DFT results

transition-state theory on HSE06-D3(BJ)//r²SCAN+rVV10 gives the reaction O-Hf(C5H5)(NMe2)2* + H → O-Hf(C5H5)(NMe2)* + HNMe2 (ligand's removal by a hydrogen atom; following O-H* + HfCp(NMe2)3 → O-Hf(C5H5)(NMe2)2* + HNMe2; the grafted Hf is bonded to one O of the surface) on low-cristobalite SiO2(101) with 4.9 single silanol groups per square nanometre (1.63 nm² cell) (remark: not checked against measurements; the surface has already gained unpaired spins) a log10 of the rate constant in s⁻¹ from the adsorbed state at 100 °C of 10.5, a log10 of the rate constant in s⁻¹ from the adsorbed state at 200 °C of 11.1, a log10 of the rate constant in s⁻¹ from the adsorbed state at 300 °C of 11.4 and a log10 of the rate constant in s⁻¹ from the adsorbed state at 400 °C of 11.7.